Calculated properties

[r2SCAN+rVV10 on r2SCAN geometries] ruthenium (Ru) (P6_3/mmc, No. 194), cleavage along a (0001) plane doped with Pb at Ru sites, 3.95 Pb per nm² or 1 per 4 primitive cells of the plane, neutral cell, cut between atomic planes 2.13 Å apart (remark: not checked against measurements; r2SCAN probably overstates the clean faces' magnetism): change in the rigid work of separation per Pb atom (from the pure crystal's) = -2.62 eV, peak traction (in rigid separation, estimated at r2SCAN's peak opening) = 31.8 GPa, relative change in the peak traction (from the pure crystal's, estimated at r2SCAN's peak opening) = -24.4 %